With ωB97X-D3(BJ), we obtain for the SiH3 + HI abstraction channel of the gas-phase H + SiH3I reaction a Si–I bond distance (reacting bond, first reactant) of 2.42 angstrom, a Mayer bond index for the Si-I bond that reacts in the first reactant of 1.14 and a q(Si) (Hirshfeld, reactant 1) of 0.28 e.
With ωB97X-D3(BJ), we obtain for gaseous SiI2 (name: diiodosilylene) a center-to-ligand Si-I separation of 2.442 angstrom and an angle I-Si-I of 101 °.
Calculations on the transition state of the gas-phase ligand exchange NbI5 + Si2H6 → NbHI4 + SiH3SiH2I (singlet path) with ωB97X-D3(BJ) yield an incipient Si–I bond distance of 2.65 angstrom and a Mayer bond order between the bond-forming Si and I atoms of 0.69.
Calculations on the gas-phase protolysis Si(CH3)3(N(CH3)2) + HI → SiI(CH3)2(N(CH3)2) + CH4 with ωB97X-D3(BJ) yield a r_Si–I (new bond in product 1) of 2.47 angstrom, a Mayer bond order between the newly bonded Si and I atoms in the first product of 1.05, a q_Hirshfeld(Si) in product 1 of 0.37 e, a length of the newly formed H–C bond in the second product of 1.10 angstrom and a MBO(H–C) for the new bond in the second product of 1.00.